First-principles data

| compound | space group | experiment | functional | result |
|---|---|---|---|---|
| cesium telluride (Cs2Te) | Fm-3m | Cs2Te (Pnma): density 4.3 g/cm³ (pycnometric) | r2SCAN+rVV10 | density 3.76 g/cm^3; decomposition energy ΔE_d (compound minus competing phases) 20 meV atom⁻¹; cohesive energy E_c 2.59 eV per atom |
| rock-salt lutetium bismuthide | - | - | r2SCAN | density 10.69 g/cm^3; decomposition energy ΔE_d (compound minus competing phases) -310 meV atom⁻¹; cohesive energy E_c 4.22 eV per atom; Fermi-level density of states 0.11 per eV per atom |
| Zr5Al3N | P63/mcm | - | LDA | density 5.82 g/cm^3; decomposition energy ΔE_d (compound minus competing phases) 42 meV atom⁻¹; Fermi-level density of states 0.60 per eV per atom |
| AsLa4Te7 | P-4m2 | - | r2SCAN+rVV10 | density 6.83 g/cm^3; decomposition energy ΔE_d (compound minus competing phases) 12 meV atom⁻¹; cohesive energy E_c 4.73 eV per atom; Fermi-level density of states 0.15 per eV per atom |
| Cr2Hf | Fd-3m | Cr2Hf (C14, P63/mmc): density 10.2 g/cm³ | OFR2 | density 10.82 g/cm^3; Fermi-level density of states 0.53 per eV per atom |
| TmPdSn | P-62m | - | r2SCAN | density 10.38 g/cm^3; decomposition energy ΔE_d (compound minus competing phases) -104 meV atom⁻¹; Fermi-level density of states 0.33 per eV per atom |
| Fe3Au | Pm-3m | - | r2SCAN | density 11.21 g/cm^3; decomposition energy ΔE_d (compound minus competing phases) 96 meV atom⁻¹; cohesive energy E_c 4.26 eV per atom; Fermi-level density of states 1.04 per eV per atom |
| rock-salt manganese telluride | Fm-3m | MnTe (P63/mmc): cohesive energy 585 kJ/mol (heats of formation); MnTe (hexagonal, P63/mmc): density 6 g/cm³ (298 K) | r2SCAN | density 6.13 g/cm^3; decomposition energy ΔE_d (compound minus competing phases) 92 meV atom⁻¹; cohesive energy E_c 3.26 eV per atom |
| calcium nitride chloride (Ca2NCl) | R-3m | - | r2SCAN | density 2.84 g/cm^3; decomposition energy ΔE_d (compound minus competing phases) -135 meV atom⁻¹; cohesive energy E_c 4.39 eV per atom |
| CrB-type GaLa | - | - | r2SCAN | density 6.17 g/cm^3; decomposition energy ΔE_d (compound minus competing phases) -14 meV atom⁻¹; cohesive energy E_c 4.08 eV per atom; Fermi-level density of states 0.65 per eV per atom |
| Cu2Se2Sr | P-3m1 | - | r2SCAN | density 5.88 g/cm^3; decomposition energy ΔE_d (compound minus competing phases) 68 meV atom⁻¹; cohesive energy E_c 3.91 eV per atom |
| Ca3MoO6 | R-3 | - | r2SCAN | density 3.76 g/cm^3; decomposition energy ΔE_d (compound minus competing phases) -4 meV atom⁻¹; cohesive energy E_c 5.83 eV per atom |
| Fe3GaGe2 | P6/mmm | - | r2SCAN | density 7.29 g/cm^3; decomposition energy ΔE_d (compound minus competing phases) 1 meV atom⁻¹; cohesive energy E_c 4.18 eV per atom; Fermi-level density of states 0.30 per eV per atom |
| τ-manganese aluminum | P4/mmm | MnAl (τ (L1_0), P4/mmm): density 5.2 g/cm³ | r2SCAN | density 4.90 g/cm^3; decomposition energy ΔE_d (compound minus competing phases) -66 meV atom⁻¹; cohesive energy E_c 3.74 eV per atom; Fermi-level density of states 0.36 per eV per atom |
| Al3Cr | I4/mmm | - | r2SCAN | density 3.75 g/cm^3; decomposition energy ΔE_d (compound minus competing phases) -68 meV atom⁻¹; cohesive energy E_c 3.77 eV per atom; Fermi-level density of states 0.27 per eV per atom |
| B2 calcium telluride | - | CaTe (B1, Fm-3m): density 4.33 g/cm³; CaTe (Fm-3m): cohesive energy 662 kJ/mol (heats of formation) | r2SCAN | density 4.63 g/cm^3; decomposition energy ΔE_d (compound minus competing phases) 361 meV atom⁻¹; cohesive energy E_c 3.74 eV per atom |
| high-temperature barium metasilicate | - | density 4.4 g/cm³ | r2SCAN | density 4.41 g/cm^3; decomposition energy ΔE_d (compound minus competing phases) 15 meV atom⁻¹; cohesive energy E_c 6.27 eV per atom |
| Fe3Co3Si2 | R3m | - | r2SCAN | density 7.66 g/cm^3; decomposition energy ΔE_d (compound minus competing phases) -2 meV atom⁻¹; cohesive energy E_c 5.07 eV per atom; Fermi-level density of states 0.18 per eV per atom |
| BaCd4Ge3 | P4/mmm | - | r2SCAN | density 6.83 g/cm^3; decomposition energy ΔE_d (compound minus competing phases) 29 meV atom⁻¹; Fermi-level density of states 0.24 per eV per atom |
| SrTh3Bi4 | Cmmm | - | r2SCAN | density 9.55 g/cm^3; decomposition energy ΔE_d (compound minus competing phases) 0 meV atom⁻¹; cohesive energy E_c 4.48 eV per atom; Fermi-level density of states 0.48 per eV per atom |
| H4Mg3O5 | P-3m1 | - | rev-vdW-DF2 | density 2.57 g/cm^3; decomposition energy ΔE_d (compound minus competing phases) 16 meV atom⁻¹ |
| half-Heusler RuSbV | F-43m | - | r2SCAN | density 8.39 g/cm^3; decomposition energy ΔE_d (compound minus competing phases) 14 meV atom⁻¹; cohesive energy E_c 4.82 eV per atom |
| Te3V2 | R-3c | - | r2SCAN+rVV10 | density 6.50 g/cm^3; decomposition energy ΔE_d (compound minus competing phases) 29 meV atom⁻¹; cohesive energy E_c 4.03 eV per atom; Fermi-level density of states 0.72 per eV per atom |
| layered lithium niobite | - | - | r2SCAN | density 5.75 g/cm^3; decomposition energy ΔE_d (compound minus competing phases) -117 meV atom⁻¹; cohesive energy E_c 6.02 eV per atom |
| Ag4Cd2Gd3 | Amm2 | - | r2SCAN | density 9.03 g/cm^3; decomposition energy ΔE_d (compound minus competing phases) 11 meV atom⁻¹; cohesive energy E_c 3.14 eV per atom; Fermi-level density of states 0.66 per eV per atom |
| BiFeO | C2/m | - | r2SCAN | density 8.58 g/cm^3; decomposition energy ΔE_d (compound minus competing phases) 242 meV atom⁻¹; cohesive energy E_c 3.97 eV per atom; Fermi-level density of states 0.30 per eV per atom |
| VMo2O6 | P42/mnm | - | r2SCANh | density 5.89 g/cm^3; decomposition energy ΔE_d (compound minus competing phases) 31 meV atom⁻¹ |
| Ni(OH)2 | P-3m1 | density 3.946 g/cm³ (β) | r2SCAN+U+rVV10 | density 4.07 g/cm^3; decomposition energy ΔE_d (compound minus competing phases) -15 meV atom⁻¹ |
| Ir2LiSi | Fm-3m | - | r2SCAN | density 14.51 g/cm^3; decomposition energy ΔE_d (compound minus competing phases) -181 meV atom⁻¹; cohesive energy E_c 5.86 eV per atom; Fermi-level density of states 0.20 per eV per atom |
| CaGe2Ni2 | I4/mmm | - | r2SCAN | density 6.15 g/cm^3; decomposition energy ΔE_d (compound minus competing phases) -43 meV atom⁻¹; cohesive energy E_c 4.39 eV per atom; Fermi-level density of states 0.59 per eV per atom |
| LiHg2GaS4 | I-42m | - | r2SCAN+rVV10 | density 5.58 g/cm^3; decomposition energy ΔE_d (compound minus competing phases) 26 meV atom⁻¹; cohesive energy E_c 3.00 eV per atom |
| Co2Ga4Mn | P4/mmm | - | r2SCAN | density 7.85 g/cm^3; decomposition energy ΔE_d (compound minus competing phases) 31 meV atom⁻¹; cohesive energy E_c 3.62 eV per atom; Fermi-level density of states 0.34 per eV per atom |